Calculated properties

S8Sr6Ta (#225) was studied in SOGGA, where its density of states within about 0.4 eV of the Fermi level equals 0.411 states/eV per atom.
Al3GeSc2Si (#2) was studied in r2SCAN, where its density of states within about 0.4 eV of the Fermi level equals 0.288 states/eV per atom.
Mo3SSe7Sn (#6) was studied in rev-vdW-DF2, where its density of states within about 0.4 eV of the Fermi level equals 0.274 states/eV per atom.
Lu2SiZn3 (#69) was studied in HSE06, where its density of states within about 0.4 eV of the Fermi level equals 0.408 states/eV per atom.
Se2Sn (#205) was studied in r²SCAN+rVV10 (remark: doubtful), where its density of states within about 0.4 eV of the Fermi level equals 0.490 states/eV per atom.
FePt3 (#123) was studied in r2SCAN, where its density of states within about 0.4 eV of the Fermi level equals 0.706 states/eV per atom, its largest spin moment on one atom equals 3.610 μB and its orbital moment of the most magnetic element equals 0.039 μB. Measurements on FePt3 (Cu3Au type, Pm-3m) find an ordered moment of 3.3 μB (for Fe, atomically ordered, neutron diffraction).
S10Sn3Ta2 (#164) was studied in vdW-DF3-opt1, where its density of states within about 0.4 eV of the Fermi level equals 0.259 states/eV per atom.
Within HSE06, LaRh2Si2 (#139) is found to have a density of states within about 0.4 eV of the Fermi level of 0.327 states/eV per atom.
Ge2Nb3SiV3 (#189) (FM ordering) was studied in AM05, where its density of states within about 0.4 eV of the Fermi level equals 0.819 states/eV per atom, its spin polarisation near the Fermi level equals -11.23 % and its largest spin moment on one atom equals 0.870 μB.
Pb5Se5S (C2/m) was studied in HSE06, where its density of states within about 0.4 eV of the Fermi level equals 0.435 states/eV per atom.
HfTaNbWSi2 (Ama2) was studied in SCAN+rVV10, where its density of states within about 0.4 eV of the Fermi level equals 0.596 states/eV per atom.
Within vdW-DF3-opt2, NbPb4Rh6Ti (#65) is found to have a density of states within about 0.4 eV of the Fermi level of 0.769 states/eV per atom.
Hf3Ir5 (#55) was studied in r2SCAN (remark: doubtful: the average over energy may be far from the value at the Fermi level itself, and can even change the other way), where its density of states within about 0.4 eV of the Fermi level equals 0.384 states/eV per atom.
Within rMS-RPBEl, O6Ru2V (#136) is found to have a density of states within about 0.4 eV of the Fermi level of 0.566 states/eV per atom.
MnPd4 (#2) (uniaxial strain ∥ [010]: +1%, transverse dimensions constant) was studied in PBEsol, where its density of states within about 0.4 eV of the Fermi level equals 1.094 states/eV per atom, its largest spin moment on one atom equals 3.830 μB, its energy relative to the unstrained cell equals 1.218 meV/atom and its uniaxial stress, positive in tension equals 2.772 GPa.
Within PBEsol, IrNb2O8W (#44) is found to have a density of states within about 0.4 eV of the Fermi level of 0.393 states/eV per atom.
Within OFR2, CNb (#194) is found to have a density of states within about 0.4 eV of the Fermi level of 0.390 states/eV per atom and an energy relative to the rocksalt structure of 17.44 meV/atom.
Within r2SCAN, Ba2Hf13O22 (#64) (cell parameters taken from Ba2Ti13O22) is found to have a density of states within about 0.4 eV of the Fermi level of 0.214 states/eV per atom.
Within BLYP, BCRu (#11) is found to have a density of states within about 0.4 eV of the Fermi level of 0.425 states/eV per atom.
Within PBEsol, FeI3Rb (#194) (+−+− spin arrangement) is found to have a density of states within about 0.4 eV of the Fermi level of 0.825 states/eV per atom and a largest spin moment on one atom of 3.237 μB.
Within rMS-RPBEl, CGe13Si2 (P3m1) (+1% biaxial strain in the (0001) plane) is found to have a density of states within about 0.4 eV of the Fermi level of 0.062 states/eV per atom.
AgMnPd4 (#2) (cell parameters taken from MnPd4Cu) was studied in HSE12s, where its density of states within about 0.4 eV of the Fermi level equals 0.300 states/eV per atom and its largest spin moment on one atom equals 4.516 μB.
Bi3O9RuTi2 (#164) was studied in GAM, where its density of states within about 0.4 eV of the Fermi level equals 0.268 states/eV per atom.
Within r2SCAN, Ti12FeCo3 (C2/m) (-1% biaxial strain in the (001) plane) is found to have a density of states within about 0.4 eV of the Fermi level of 1.094 states/eV per atom, an energy relative to the unstrained cell of 2.810 meV/atom and a mean in-plane stress, positive in tension of -2.472 GPa.